{"formula": "(110)-oriented tetragonal SnZnCo2 surface", "sg": "P4/mmm", "case": "8.6 Å film", "xc": "DFT (PBEsol)", "surface energy γ [J m⁻²]": 1.26}
{"formula": "(110)-oriented thortveitite-type magnesium diarsenate surface", "case": "15.5 Å film", "xc": "PBE+D3", "remark": "doubtful: it includes the strain energy of another functional's geometry", "surface energy γ [J m⁻²]": 0.76}